Compound  Case  Functional  Remark  Result
W(CO)$_{6}$ on clean Ta(110)  undissociated, 0.81 molecules/nm²  r2SCAN+rVV10  at best metastable, as a reacted form is lower in r2SCAN+rVV10  net Bader charge on the adsorbate -4.81 e; work function change on adsorption 0.05 eV
reaction IrH(PF$_{3}$)$_{4}$(g) + e⁻ → Ir(PF$_{3}$)$_{4}$(g) + H⁻(g)  -  ωB97M-V//ωB97X-D3(BJ)  not checked against measurements  thermochemical threshold energy at 0 K 2.88 eV